First-principles data

compound; symmetry; theory; result
AuNiSn; P4/nmm; MS-B86bl; density of electronic states g(E) within roughly 0.2 eV on either side of the Fermi level 0.606 states/eV per atom
SrMg6Y; P4/mmm; DFT (LDA); density of electronic states g(E) within roughly 0.2 eV on either side of the Fermi level 0.862 states/eV per atom
Cu3AuN; Pm-3m; DFT (r2SCAN); "density of electronic states g(E) within roughly 0.2 eV on either side of the Fermi level 0.434 states/eV per atom; direction-averaged Drude plasma frequency 4.782 eV; mean ρ0 × λ over crystal directions 12.12 10⁻¹⁶ Ω m²"
Ge5Sn; I-4m2; DFT (PBEsol); density of electronic states g(E) within roughly 0.2 eV on either side of the Fermi level 0.048 states/eV per atom